r2SCAN+D3(BJ)-ATM predicts that a (100) slab of Cd2OSe in Cmc21 (film thickness 9.3 Å) has an electron affinity of 4.6 eV. HSEsol predicts that a (11-20) slab of Pb2SnSTe2 in P-3m1 (film thickness 4.4 Å) has an electron affinity of 3.3 eV.